Computed values

compound & symmetry & case & functional & surface energy [J/m2] \\
\hline
hcp Tm (0001) surface & - & - & r2SCAN+rVV10 & 1.4 \\
CaAg₂Te₂ (110) surface & #62 & - & r2SCAN+rVV10 & 0.5 \\
Cu₁₆InAl₁₅Se₁₆S₁₆ (021) surface & #5 & - & r²SCAN & 0.6 \\
IrN₂ (001) surface & #14 & - & r²SCAN & 1.8 \\
Sc₈Ti₉PtB₃₆ (011̄5) surface & #166 & - & r²SCAN & 3.1 \\
ThGe & Pnma & (210) surface & r²SCAN & 1.1 \\
realgar (As₄S₄) & #14 & (041) slab & r2SCAN+rVV10 & 0.2 \\
BiZr₂O₂ (001) surface & #139 & - & r²SCAN & 0.9 \\
YIrCd2 & Cmcm & (130) surface & r²SCAN & 1.1 \\
Ti₁₂Sn₃O₃₀(NO₂) & #5 & (111̄) slab & r²SCAN & 1.0 \\
CaZnPb (101̄3) surface & #186 & - & r²SCAN & 0.8 \\
alpha-Hf (0001) surface & - & - & r²SCAN & 2.0 \\
Sr3Au4Al4 & I-43m & (110) surface & GGA-PBEsol & 0.9 \\
Tl₃Cu₃Ta₂S₈ (201̄) surface & #5 & - & r²SCAN & 0.1 \\
ZrFe₆Ge₆ (101̄0) surface & #191 & - & r²SCAN & 1.5 \\
HfSn₆Te₈ (0001) surface & #148 & - & r2SCAN+rVV10 & 0.1 \\